{"formula": "Si(100)-(2×1) slab fully H-capped at the dimers, one H per dimer atom", "case": "etch step (*Si)2(*SiH)SiF + HF(g) → (*Si)(*SiH)SiF2 + *SiH (HF breaking the Si-Si back bond), 1.18 nm² supercell", "xc": "r2SCAN+rVV10", "length of the newly formed Si-F bond in the product [Å]": 1.60, "length of the newly formed Si-H bond in the product [Å]": 1.49}
{"formula": "Si0.5Ge0.5(100)-(2×1) surface, each dimer atom capped by one F", "case": "etch step (*Si)GeF3 + F2(g) → *SiF + GeF4(g) (F2 breaking the last Ge-Si back bond; once the site has reacted with 2 F2), Ge site with initial d(Ge–F) = 1.70, 1.74, 1.75 Å and d(Ge–Si) = 2.38 Å, 1.22 nm² supercell", "xc": "r2SCAN+rVV10", "remark": "one random arrangement of the alloy", "length of the newly formed Si-F bond in the product [Å]": 1.61}
{"formula": "amorphous SiO2 with a surface Si-CH3 density of 4.1 nm⁻²", "case": "etch step (*O)2Si(CH3)2 + HF(g) + H2O(g) → (*O)SiF(CH3)2 + *OH + H2O(g) (HF breaking the Si-O back bond, with H2O as the proton's relay), 1.45 nm² slab cell, reaction at the Si with starting bonds of 1.64 and 1.65 Å to O and 1.84 and 1.85 Å to C, of which the 1.65 Å one is cleaved", "xc": "r2SCAN+rVV10", "remark": "may include the release of crowding strain; one patch of a glass that a learned potential made; one site of one small amorphous model", "length of the newly formed Si–F bond in the product [Å]": 1.62, "length of the newly formed O–H bond in the product [Å]": 0.97}
{"formula": "β-Si3N4(0001) with 6.0 × 10¹⁴ OH/cm² and 6.0 × 10¹⁴ NH/cm²", "case": "etch step (*N)2(*NH)Si(OH) + HF(g) + H2O(g) → (*N)(*NH)SiF(OH) + *NH + H2O(g) (HF breaking the Si-N back bond (to *N), with H2O as the proton's relay), cell area 1.50 nm²", "xc": "r2SCAN+rVV10", "remark": "the surface is metastable, as it has a lower form", "length of the newly formed Si–F bond in the product [Å]": 1.62, "length of the newly formed N–H bond in the product [Å]": 1.02}
{"formula": "OH-terminated 4H-SiC(0001) (one OH per surface Si atom)", "case": "etch step (*C)3Si(OH) + HF(g) → (*C)3SiF + H2O(g) (HF replacing OH), cell area 0.98 nm²", "xc": "r2SCAN+rVV10", "remark": "on the hexagonally stacked one of this polytype's two terraces", "length of the newly formed Si–F bond in the product [Å]": 1.61}